formula  symmetry  case  functional  remark  pair interaction energy E_int (negative values indicate attraction) [eV]
Zr2Co12GaSi6  Pm  far pair  HSE06  doubtful: it includes the strain energy of another functional's geometry  0.734
Ga7Al7O12F2  P-1  middle pair  SevenNet-l3i5 (machine-learned potential)  -  -0.012
Ge14Sb2Se19  P1, #1  middle pair  HISS  doubtful: it includes the strain energy of another functional's geometry  0.442
Mg3Zn18S9P2Te10  P1  middle pair  optPBE-vdW  doubtful: it includes the strain energy of another functional's geometry  0.073
Hf3Ti3TeS5Se6  P31m  middle pair  mBEEF  doubtful: it includes the strain energy of another functional's geometry  -0.492
Zn4NiP7  P1  middle pair  r²SCAN  doubtful: the reference from which the result counts may be unsound  -0.748
Sn2Cu4Be2PS7  Ima2, #46  middle pair  PBEsol+D3(BJ)  doubtful: it includes the strain energy of another functional's geometry  -0.102
In25Tl2Pd18  R3m, #160  far pair  HSE06  doubtful: it includes the strain energy of another functional's geometry  0.006
Nb5AsTe2  P1, #1  middle pair  r2SCAN+SOC  doubtful: it includes the strain energy of another functional's geometry  -0.559
SrNi10Au2B6  P1  far pair  r2SCAN-L  doubtful: it includes the strain energy of another functional's geometry  0.057
Y8SbB18  C2/m  close pair  HSE06  doubtful: it includes the strain energy of another functional's geometry  0.069
ZnCuCd5STe6  P1, #1  middle pair  HSE06  doubtful: it includes the strain energy of another functional's geometry  -0.040
PbIn7O12  P-1, #2  far pair  HSE06  doubtful: it includes the strain energy of another functional's geometry  -0.856
Al6GaZn5Hf4  Cm, #8  far pair  r2SCAN+SOC  doubtful: it includes the strain energy of another functional's geometry  0.038
MoZr5Hf2C4N4  Fmm2, #42  close pair  r²SCAN  doubtful: the reference from which the result counts may be unsound  0.527
Cr7Ge  P4/mmm  middle pair  LDA  doubtful: it includes the strain energy of another functional's geometry  0.326
Na10Pd5S9O  P1  far pair  vdW-DF-cx  doubtful: it includes the strain energy of another functional's geometry  -0.130
La2Nb25C27  I4/mmm  middle pair  r²SCAN  doubtful  0.694
Cu6As2PS7  P1, #1  close pair  WC  doubtful: it includes the strain energy of another functional's geometry  -0.046
Ga2Cu2InMg7  I222, #23  close pair  r²SCAN  doubtful  0.189
Sn2Cd2Pb4AsTe7  P1, #1  close pair  PBEsol  doubtful: the reference from which the result counts may be unsound  0.095
Zn2Cu4Si2TeSe7  P1, #1  far pair  PBEsol  -  -0.036
Ga9Au2Cu10Mg3Ca6  C222, #21  close pair  HSE12s  doubtful: it includes the strain energy of another functional's geometry  0.025
Sn2Hg2Ag4S5ClSe2  P1, #1  close pair  vdW-DF2  doubtful: it includes the strain energy of another functional's geometry  -0.653
CoMg7Ge6O21  P-1, #2  close pair  SevenNet-0 (machine-learned potential)  -  0.629
Tl5HgNb2S8  C2  close pair  PET-OMat-S (machine-learned potential)  -  -0.164
Al3Co5ZnSi6  P31m, #157  far pair  r²SCAN  doubtful  0.543
PbSn5SiO8  P-4m2, #115  middle pair  r²SCAN  doubtful: the cells may differ in a second way, such as a distortion that only some of them made, so their differences needn't come from the stated change  0.050
Ti2Hf2Pb4SeO11  P1, #1  close pair  r²SCAN  doubtful: two programs disagree under PBEsol  -1.144
In2Al16Cu9Ag9  Cm, #8  close pair  HSE06  doubtful: it includes the strain energy of another functional's geometry  -0.131
Pt2Nb2S7Br  Cm, #8  far pair  TPSS  doubtful: it includes the strain energy of another functional's geometry  0.980
Al5B20C2N23  P1, #1  middle pair  MS-PBEl  doubtful: it includes the strain energy of another functional's geometry  -0.666